In5Nb2, film, in (100) orientation,, ~10 Å thick by DFT (PBEsol) → lattice constant a 2.956 Å, lattice constant b 9.993 Å, mean distance to the nearest neighbour 2.879 Å, height between the outermost atoms 9.165 Å
LaO6Y3 (space group R3), V_Y^0 (site 3 of 3), supercell of 70 atoms by HSE06 hybrid DFT → mean outward shift of the defect site's first shell of neighbours 0.256 Å, largest shift of a host atom 0.498 Å
Li2UBr6 (space group C2/m) by DFT (PBEsol) → largest spin moment on one atom 1.919 μB
Mg8PSe7 (space group Immm), near pair by PBEsol+D3(BJ) (remark: doubtful: it includes the strain energy of another functional's geometry) → interaction energy of the pair (negative for attraction) -1.282 eV
NaBa2Ni3O6 (space group Fmmm), neutral Na interstitial, 24-atom cell by AM05+U → net spin moment of the cell 1.001 μB, largest spin moment on one atom 0.533 μB
Se10Ta4W, Sb_Ta (site 4 of 4) in a sheet, 1 in every 8 substituted by HISS → work function 5.6 eV
ordered Cd0.75Zn0.25S0.5Te0.5 (space group P3m1) by DFT (PBEsol) → elastic constant C44 13.00 GPa, Poisson's ratio (Hill average) 0.357, longitudinal speed of sound in a polycrystal 3.677 km/s, transverse speed of sound in a polycrystal 1.736 km/s, elastic Debye temperature 192.2 K
C8NbSi4Zr3 (space group Pm) by r2SCAN meta-GGA → density of states within about 0.4 eV of the Fermi level 0.215 states/eV per atom
Al6FeRu (space group Pmn21) by SevenNet-0 (machine-learned potential) → volume 16 Å³/atom
InPdPtY (space group F-43m), Cu_Pt, 1 in every 8 substituted by DFT (PBEsol) → density of states within about 0.4 eV of the Fermi level 0.483 states/eV per atom
LaNRu2Si2 (space group I4/mmm) by DFT-LDA → density of states within about 0.2 eV of the Fermi level 0.276 states/eV per atom
Pt3Ni (space group R-3m), (11-20) surface, 6.8 Å film by MEAM (force field) → surface energy 2.1 J/m2
HfMgPtZn (space group F-43m), N_i^0, 32-atom cell, μi = μi(pure element) by DFT-LDA (remark: doubtful: it includes the strain energy of another functional's geometry) → formation energy -1.7 eV
FeO6Sr2Ta (010) (space group P21/c), film thickness 11.2 Å by DFT (PBEsol) (remark: not the ground state) → surface energy 1.1 J/m2
Al2CLaMn2 (space group P4/mmm), V_La^0, 24-atom cell, μi = μi(pure element) by DFT (PBEsol) → formation energy 3.3 eV
MgNi2P2 (space group I4/mmm), Pt_Ni, 1 in every 10 substituted by r2SCAN meta-GGA → density of states within about 0.4 eV of the Fermi level 0.396 states/eV per atom
InSb2Se3 (space group P-3m1), Pb substituting for Sb (3-fold site), 1 in 12 by PET-OMat-S+D3(BJ) (machine-learned potential) → substitution energy 0.3 eV
Nb3Te4 (space group P63/m), Br_Te (6-fold site), 1 in every 16 substituted by DFT (PBEsol) → substitution energy 0.2 eV
Bi2Cs2MgSr (space group P-4m2), V_Sr^0, supercell of 24 atoms by r2SCAN meta-GGA → calculated widest gap near the Fermi level 0.208 eV, calculated gap between filled and empty levels 0.000 eV
CuO5Ti2 (space group C2/c), V_Cu^0, supercell of 32 atoms by r²SCAN+rVV10 → net spin moment of the cell 1 μB, largest spin moment on one atom 0.915 μB
SrGe2I6 (space group C2/m) by r²SCAN+rVV10 → mean distance from I to its 3 nearest neighbours 3.099 Å
chalcopyrite CuInSe2, Ca_In, 1 in every 8 substituted by BEEF-vdW (remark: doubtful: it includes the strain energy of another functional's geometry) → substitution energy -1.8 eV
WTe3O12 (space group R-3) by r2SCAN meta-GGA → volume 12 Å³/atom
MnNi5 (010) (space group Cmmm), film thickness 15.7 Å by SevenNet-l3i5 (machine-learned potential) → surface energy 2.0 J/m2